{"formula": "Hf3Ge2", "sg": "#127", "case": "(100)-oriented surface, thickness t = 3.6 Å", "xc": "DFT-PBEsol", "mean distance to the nearest neighbour [Å]": 2.734, "distance between the film's outermost nuclei [Å]": 2.057, "shortest distance between two atoms [Å]": 2.621}
{"formula": "ordered Ta0.5Nb0.5C", "sg": "#187", "case": "(11-20)-oriented surface, thickness t = 7.4 Å", "xc": "DFT-PBEsol", "mean distance to the nearest neighbour [Å]": 2.071, "distance between the film's outermost nuclei [Å]": 5.964, "shortest distance between two atoms [Å]": 2.014}
{"formula": "marcasite-type RuAs2", "case": "(100)-oriented surface, thickness t = 10.9 Å", "xc": "DFT-PBEsol", "mean distance to the nearest neighbour [Å]": 2.394, "distance between the film's outermost nuclei [Å]": 9.997, "shortest distance between two atoms [Å]": 2.354}
{"formula": "In2BAs3", "sg": "#156", "case": "(11-20)-oriented surface, thickness t = 4.0 Å", "xc": "DFT-PBEsol", "mean distance to the nearest neighbour [Å]": 2.297, "distance between the film's outermost nuclei [Å]": 2.951, "shortest distance between two atoms [Å]": 1.997}
{"formula": "Fe3Ni", "case": "film, in (111) orientation,, ca. 8 Å thick, outermost iron exchanged for molybdenum", "xc": "DFT-PBEsol", "mean distance to the nearest neighbour [Å]": 2.422, "height between the outermost atoms [Å]": 6.344, "distance from a replaced site to the nearest atom of the rest of the film [Å]": 2.487}
{"formula": "cerussite (PbCO3)", "sg": "Pnma", "case": "(010) surface, 10.5 Å film", "xc": "DFT-PBE", "mean distance to the nearest neighbour [Å]": 1.542, "distance between the film's outermost nuclei [Å]": 9.950, "shortest distance between two atoms [Å]": 1.257}
{"formula": "alpha-Bi2O3", "sg": "P21/c", "case": "(010) surface, 4.0 Å film", "xc": "DFT-PBEsol", "mean distance to the nearest neighbour [Å]": 2.104, "distance between the film's outermost nuclei [Å]": 2.882, "shortest distance between two atoms [Å]": 2.061}
{"formula": "Cu2Sb-type MnAlGe", "sg": "P4/nmm", "case": "(100) surface, 3.8 Å film", "xc": "DFT-PBEsol", "mean distance to the nearest neighbour [Å]": 2.495, "distance between the film's outermost nuclei [Å]": 2.662, "shortest distance between two atoms [Å]": 2.489}
{"formula": "Nb3CN2", "sg": "Immm", "case": "(001) surface, 4.7 Å film", "xc": "DFT-PBEsol", "mean distance to the nearest neighbour [Å]": 2.133, "distance between the film's outermost nuclei [Å]": 3.044, "shortest distance between two atoms [Å]": 2.091}
{"formula": "TiNbB2", "sg": "#38", "case": "(010)-oriented surface, thickness t = 6.5 Å", "xc": "DFT (r2SCAN)", "mean distance to the nearest neighbour [Å]": 2.034, "distance between the film's outermost nuclei [Å]": 4.823, "shortest distance between two atoms [Å]": 1.747}
{"formula": "ZrCuSiAs", "sg": "#129", "case": "(100)-oriented surface, thickness t = 3.6 Å", "xc": "DFT (r2SCAN)", "mean distance to the nearest neighbour [Å]": 2.471, "distance between the film's outermost nuclei [Å]": 2.997, "shortest distance between two atoms [Å]": 2.385}
{"formula": "Nb2O5", "sg": "#59", "case": "(100)-oriented surface, thickness t = 9.5 Å", "xc": "DFT-PBEsol", "mean distance to the nearest neighbour [Å]": 1.858, "distance between the film's outermost nuclei [Å]": 8.539, "shortest distance between two atoms [Å]": 1.780}